We ran r²SCAN+rVV10 on one Ar atom in SiO<sub>2</sub> glass of ordinary density modelled by the bond-switching method (at one cell's limiting aperture, a ring window of 12 Si and 12 O atoms, centered 2.53 Å from the closest atom of the undeformed glass, nearest contact Ar–O 2.74 Å) (remark: this method missed its lab check on average over such films; the glass is a bond-switching model) and found that its barrier to permeation (highest point of the easiest path through the glass, relative to the free gas) is 0.36 eV, its barrier to diffusion (highest point of the easiest path through the glass, relative to the lowest site) is 0.62 eV and its zero-point correction to the barrier to permeation is 0.02 eV.
When one Ar atom in OSG (SiCOH) with two methyl groups per three Si atoms (modeled as Si<sub>27</sub>C<sub>18</sub>O<sub>45</sub>H<sub>54</sub>) (closest guest–host pair Ar···H at 2.58 Å, in one cell's bottleneck centred 1.71 Å from the nearest atom of the glass without the guest) is calculated with r²SCAN+rVV10 (remark: not checked against measurements; the glass is a bond-switching model), the barrier to permeation (highest point of the easiest path through the glass, relative to the free gas) is 0.01 eV, the barrier to diffusion (highest point of the easiest path through the glass, relative to the lowest site) is 0.18 eV and the zero-point correction to the barrier to permeation is 0.01 eV.